Task: estimate the PET-OMat-S (machine-learned potential) result for Bi2La4LuSb2Zr3 (C2, no. 5).
Answer: shear modulus (Hill average) 28.51 GPa, Young's modulus (Hill average) 74.44 GPa, Poisson's ratio (Hill average) 0.305, longitudinal speed of sound in a polycrystal 3.600 km/s, transverse speed of sound in a polycrystal 1.906 km/s and elastic Debye temperature 205.6 K